We ran transition-state theory on r2SCAN+rVV10 on bis(cyclopentadienyl)dihydridomolybdenum adsorbed on a full inhibitor layer of bis(dimethylamino)dimethylsilane (bound by SiMe2(NMe2)2 + H* → SiC4H12N* + C2H7N; 2.1 per nm²), less one molecule per cell, on amorphous SiO2 with 4.1 OH per nm² (1.45 nm² cell) (remark: not checked against measurements; one patch of a glass that a learned potential made; the reference layer relaxed to a lower form; the slab has a lower form; with estimated vibrations) and found that its Arrhenius activation energy for molecular desorption (250 °C) is 0.63 eV, its log10 of the attempt frequency for molecular desorption in s⁻¹ at 250 °C is 17.0, its log10 of the rate coefficient for molecular desorption in s⁻¹ at 150 °C is 9.5, its log10 of the rate coefficient for molecular desorption in s⁻¹ at 250 °C is 11.0 and its log10 of the rate coefficient for molecular desorption in s⁻¹ at 350 °C is 11.9.